Computed values

Calculations on trigonal Ag$_{2}$InIrO$_{4}$ in P$\bar{3}$1m with HSE06 yield a calculated lowest direct bandgap of 1.32 eV, a bandgap calculated with spin–orbit coupling (SOC) of 1.01 eV, a density of 8.74 g/cm³ and a decomposition energy ΔE$_{d}$ (compound minus competing phases) of 68 meV per atom. Calculations on orthorhombic K$_{2}$GaAlO$_{4}$ in Pbca with HSE06 yield a calculated lowest direct bandgap of 5.30 eV. Calculations on monoclinic Li$_{2}$Ni$_{19}$Si$_{6}$O$_{32}$ in C2/m with HSE06 yield a calculated lowest direct bandgap of 4.42 eV. Calculations on rhombohedral YInS$_{2}$ in R$\bar{3}$m with HSE06 yield a calculated lowest direct bandgap of 2.75 eV and a bandgap calculated with spin–orbit coupling (SOC) of 1.53 eV. With r2SCAN, we obtain for Ruddlesden-Popper Ba$_{2}$ZrO$_{4}$ a calculated lowest direct bandgap of 3.76 eV. With HSE06, we obtain for monoclinic Nb$_{2}$S$_{3}$I$_{4}$ in C2 a calculated lowest direct bandgap of 1.65 eV. Calculations on MnCrNbO6 in P42nm with HSE06 yield a calculated lowest direct bandgap of 2.48 eV. With HSE06, we obtain for rhombohedral Cs$_{2}$MgP$_{2}$O$_{6}$ in R$\bar{3}$m a calculated lowest direct bandgap of 6.51 eV and a bandgap calculated with spin–orbit coupling (SOC) of 6.46 eV.